DFT results

Mn6Bi3Se2S [C2/m] was studied in PBEsol (remark: not the ground state), where its mixing energy relative to Mn2BiS and Mn2BiSe in the R-3m structure equals -9.083 meV per atom, its Poisson's ratio (Hill) equals 0.314, its longitudinal acoustic velocity (polycrystalline average) equals 3.894 km/s, its polycrystalline transverse sound velocity equals 2.028 km/s and its Debye temperature from elastic constants equals 254.9 K.